First-principles data

Q: What does DFT-PBEsol give for orthorhombic Cd2Se3TeZn2 (Pmm2)?
A: The mean electron mass is 0.05 electron masses.

Q: What does HSE06@PBE give for InGa7Se8 (P3m1)?
A: The theoretical band gap is 1.31 eV.

Q: What does DFT-PBE give for orthorhombic FeNiPdPt (Pmmm)?
A: The density of states within about 0.2 eV of the Fermi level is 0.797 states/eV per atom, the mean Fermi velocity is 3.230 10⁵ m/s, the spin polarisation near the Fermi level is -55.30 % and the largest spin moment on one atom is 3.285 μB.

Task: estimate the PBE0@PBE result for rhombohedral AlGaIn2O6 (R3).
Answer: theoretical smallest direct gap 4.647 eV

Task: estimate the DFT-PBE result for C11b niobium disilicide (+0.5% isotropic strain within the (001) plane).
Answer: lowest optical phonon at the zone centre (negative if imaginary) 263.0 cm⁻¹

Task: estimate the HSE06@PBE result for tetragonal Al2BiLaO6 (I-42m).
Answer: theoretical smallest direct gap 4.071 eV

Task: estimate the SevenNet-l3i5 (machine-learned potential) result for orthorhombic BaTiS3 (barium titanium sulfide) (Amm2).
Answer: energy of formation -1.64 eV per atom

Q: What does AM05 give for trigonal AlGaInP3 (P3m1) (+1% isotropic strain within the (0001) plane)?
A: The energy relative to the unstrained cell is 2.154 meV/atom and the mean in-plane stress, positive in tension is 1.595 GPa.